According to LAK, cubic perovskite LaNiO3 (remark: doubtful: it includes the strain energy of another functional's geometry) has a formation energy of -2.5 eV atom⁻¹.